Simulation summary

DFT-r2SCAN predicts that Ho$_2$CoGa$_8$ [P4/mmm] (remark: 4f moments left out) has a net magnetic moment μ of 0.0 μB per atom.

DFT-HSE06 predicts that Ni2Mo3O8 [P63mc] has a net magnetic moment μ of 0.0 μB per atom.